Computed values

- orthorhombic Ni₂PtCoSi₄ [Amm2, No. 38], ordering with Amm2 symmetry, 60% of pairs unlike: DFT (LDA) DOS near EF (about ±0.4 eV) 0.405 states/eV per atom
- tetragonal Sc₂CdO₄ [P-42m, No. 111]: DFT-PBEsol static εr 8
- rhombohedral Hf₃Si₄C₇ [R3m, No. 160]: SevenNet-0 (machine-learned potential) elastic stiffness constant C44 32.42 GPa, Hill-averaged Poisson ratio 0.357, isotropic aggregate VP 6.299 km s⁻¹, shear sound speed (polycrystalline) 2.973 km s⁻¹, θD^el 427.8 K
- orthorhombic SnRhSc [Pnma, No. 62]: r2SCAN+SOC DOS near EF (about ±0.4 eV) 0.464 states/eV per atom
- orthorhombic AlAg₂ [Immm, No. 71]: RPA@r2SCAN heat of formation 0.0 eV/atom
- monoclinic Cd₆S₂SeTe₃ [Cm, No. 8], (001) biaxial strain, ε = -1%: DFT-r2SCAN theoretical direct gap Eg,dir 0.795 eV
- Cd4Be3S6Se [R3m]: DFT-HSE06 theoretical bandgap 1.8 eV
- monoclinic In₂Au₄Ba₃ [C2/m, No. 12]: PET-OMAD-S (machine-learned potential) heat of formation -0.6 eV/atom
- orthorhombic Al₃Ni₂CoZr₂Hf [Amm2, No. 38]: PBEsol+DMFT maximum dynamically screened moment of a d shell in the paramagnetic state 0.136 Bohr magnetons, largest instantaneous d-electron local moment 1.358 Bohr magnetons, quasiparticle mass enhancement factor m*/mb 1.124
- rhombohedral Cd₃HgTeSe₃ [R3m, No. 160]: DFT-HSE06 me* 0.08 m_e
- orthorhombic Au₂CaSiS₄ [I222, No. 23]: DD-r2SCANH theoretical bandgap 2.7 eV
- TlFeMo2O8 [P-3m1]: DFT-r2SCAN magnetic moment per atom 0.4 μB/atom
- rhombohedral Zn₂Lu₃Y₃N₂ [R-3m, No. 166]: DFT-r2SCAN DOS near EF (about ±0.4 eV) 0.669 states/eV per atom
- tetragonal PICl₆ [P-42₁m, No. 113], under an applied pressure of 8 GPa: DFT (LDA) theoretical bandgap 2.3 eV
- Fe4CoBi4 [I4/m]: PBEsol+DMFT theoretical bandgap 0.0 eV
- orthorhombic Cu₂K₄AsSb [Amm2, No. 38], uniaxial strain ∥ [100]: -2%: DFT-HSE06 me* 0.30 m_e
- orthorhombic Ga₂CaTe₄ [Cccm, No. 66]: DFT-r2SCAN density 5.117 g/cc, nearest-neighbor distance averaged over all atoms 2.740 Å, lattice parameter a 6.761 Å, lattice constant b 11.49 Å, unit cell dimension c 11.53 Å, average nearest-neighbor distance at the 8-coordinate Ca site 3.413 Å
- orthorhombic PdCo₂Ti₃Si₃ [Amm2, No. 38]: DFT-PBEsol heat of formation -0.9 eV/atom
- monoclinic PbMg₆Ba₂Si₂ [Cm, No. 8]: DFT-PBEsol DOS near EF (about ±0.4 eV) 0.398 states/eV per atom
- monoclinic C₁₀H₈N₆ [P2₁, No. 4], under an applied pressure of 1.5 GPa: rVV10 me* 5.64 m_e
- triclinic C₁₄H₁₀As₄ [P-1, No. 2]: r2SCAN+D3(BJ) volume 12 Å3/atom
- orthorhombic Ir₂ZrSi [Cmcm, No. 63], (010) biaxial strain, ε = -2.25%: PET-OMat-S (machine-learned potential) volume 15 Å3/atom
- orthorhombic AlIn₅As₄Sb₂ [Pmm2, No. 25]: DFT-r2SCAN volume 30 Å3/atom
- Cs2SiH6 [Fm-3m], -2% uniaxial strain along [001]: HSE06+BSE refractive index n at 589 nm with electron-hole interaction 1.951
- trigonal VBaNaF₆ [P312, No. 149], (0001) biaxial strain, ε = +1%: rSCAN maximum spin magnetic moment on a single atom 1.822 Bohr magnetons
- trigonal BaSi₂ [P-3m1, No. 164], (11-20) biaxial strain, ε = +0.75%: WC DOS near EF (about ±0.2 eV) 0.267 states/eV per atom, average electron speed at the Fermi level 5.976 10⁵ m/s
- tetragonal Al₄SnRhSc [P4/mmm, No. 123]: PET-OMat-S (machine-learned potential) elastic stiffness constant C44 34.61 GPa, Hill-averaged Poisson ratio 0.295, isotropic aggregate VP 5.593 km s⁻¹, shear sound speed (polycrystalline) 3.014 km s⁻¹, θD^el 380.7 K
- tetragonal MnYbSb₂ [P4/nmm, No. 129], udud magnetic order: DFT-PBEsol nearest-neighbor distance averaged over all atoms 2.859 Å
- tetragonal GaIn₂Zr₃ [P4/mmm, No. 123], uniaxial strain ∥ [100]: -2.25%: DFT-HSE06 theoretical bandgap 0.0 eV
- tetragonal Mn₂LaBaS₅ [P4/mmm, No. 123]: MACE-MPA-0 (machine-learned potential) volume 23 Å3/atom
- cubic BiHgBaRb [F-43m, No. 216]: TPSS heat of formation -0.6 eV/atom
- rhombohedral IrCo₃Au₄Te₈ [R-3m, No. 166]: DFT-HSE06 (remark: doubtful: it includes the strain energy of another functional's geometry) heat of formation -0.2 eV/atom